amorphous InGaZnO₄, O atom (bonded to 2 In and 2 Zn at 1.96 to 2.25 Å), no defects, quench #8 by HSE06 on r2SCAN geometries (remark: such values missed their lab check; a learned potential made the glass) -> quadrupole coupling C_Q of ¹⁷O 1.39 MHz